Calculated properties

Within PBE0-D3(BJ) on r2SCAN+rVV10 geometries, the reaction Ge-Se + NH3 → Ge-NH2 + H-Se of one molecule with one Ge-Se bond in GeSe<sub>2</sub> (amorphous) (at one 2.4 Å bond picked for a low product, with the attacked Ge bonded to 4 Se, and the leaving Se to 1 Se and 1 Ge at an angle of 108° to the bond) (remark: a learned potential made the glass; the highest of 2 saddles; a higher saddle may lie on the way) is found to have a calculated E<sub>LUMO</sub> − E<sub>HOMO</sub> at Γ for the TS cell of 2.16 eV.

Within PBE0-D3(BJ) on r2SCAN+rVV10 geometries, the reaction Zn-O + HCl → Zn-Cl + H-O of one molecule with one Zn-O bond in amorphous InGaZnO4 (at one 2.05 Å bond picked for a low transition state, with the attacked Zn bonded to 4 O, and the leaving O to 2 Ga and 2 Zn at angles of 99°, 113° and 126° to the bond) (remark: a learned potential made the glass) is found to have a calculated Γ-point band gap of the cell before the molecule is introduced of 3.34 eV.

The reaction Zn-O + NH3 → Zn-NH2 + H-O of one molecule with one Zn-O bond in ZnSnO<sub>3</sub> (amorphous) (at one 1.92 Å bond picked for a low transition state, with the attacked Zn bonded to 4 O, and the leaving O to 2 Zn and 1 Sn at angles of 123° and 125° to the bond) was studied in PBE0-D3(BJ) on r2SCAN+rVV10 geometries (remark: a learned potential made the glass), where its calculated Γ-point band gap of the cell before the molecule is introduced equals 3.16 eV and its calculated Γ-point electronic gap of the cell in the initial state (molecule in place, not yet reacted) equals 3.19 eV.

Within PBE0-D3(BJ) on r2SCAN+rVV10 geometries, the reaction B-O + HBr → B-Br + H-O of one molecule with one B-O bond in Si<sub>28</sub>B<sub>6</sub>P<sub>4</sub>O<sub>75</sub> model of BPSG with three B and two P for every 14 Si (at one 1.36 Å bond picked as typical, with the attacked B bonded to 3 O, and the leaving O to 1 B and 1 Si at an angle of 137° to the bond) (remark: the glass is a bond-switching model; the attacked bond doesn't fully break) is found to have a calculated E<sub>LUMO</sub> − E<sub>HOMO</sub> at Γ for the TS cell of 6.62 eV and a calculated zone-center band gap of the reacted supercell of 6.76 eV.